1. Mo2WAl (Imm2): EAM (force field) V/N 16.2 Å³/atom
2. CoNiSi₂ (Pmm2), (110) slab, 6.6 Å film: LDA near-Fermi-level density of states (DOS, window half-width ≈ 0.2 eV) 0.630 states/eV per atom, largest atomic spin magnetic moment 0.000 μB
3. ferroelectric lithium niobate (R3c), substitutional Mo impurity at the Nb site, 1 in 8: PBEsol total magnetic moment per cell 0.998 μB
4. TaNb₃Co₈ (P4̄m2), substitutional Hf impurity at the Nb site (next to 12 Co and 4 Nb), 1 in 6: PBEsol near-Fermi-level density of states (DOS, window half-width ≈ 0.4 eV) 1.397 states/eV per atom
5. In5GaTe6, sheet: PBE+rVV10L EA 3.84 eV
6. zinc silicon nitride (ZnSiN₂) (P3m1): PBEsol+U calculated band gap 0.95 eV
7. Ag₂ClBr (R3̄m), (112̄0) slab, 7.9 Å film: PBE ionization potential (IP) 5.60 eV
8. hexagonal close-packed nickel, (0001) slab, 16.1 Å film: PBEsol work function Φ 5.24 eV [measured: Ni (Fm-3m): work function 5.2 eV]